DFT results

crystal  case  functional  remark  IR band intensity per simulation cell (electric field along the surface normal) [km/mol]
otherwise H-covered Si(111)  band of the rock of SiH3 bonded to Si (mixed with the motion of the slab's own bonds; 4 modes per cell) at the reacting site after the step Si2H6(g) → SiH3* + SiH3* (at two neighbouring top atoms (bare Si and bare Si)), 1.2 nm² cell  r2SCAN+rVV10  not checked against measurements; the product may have lower forms  0.0